DFT results

An O atom (bonded to 1 In and 2 Ga; 3.63 Å from the defect) at an O vacancy (charge +2; the missing O was bonded to 1 In, 1 Ga and 1 Zn; nearest metals Zn at 1.7 Å, In at 2.1 Å, Ga at 2.9 Å, Zn at 3.2 Å and Zn at 3.5 Å) in amorphous InGaZnO4 quenched at 270 K/ps was studied in r2SCAN meta-GGA (remark: such values missed their lab check; a learned potential made the glass; includes a lasting rearrangement of the glass), where its ¹⁷O C_Q equals 4.54 MHz and its electric field gradient asymmetry parameter equals 0.86.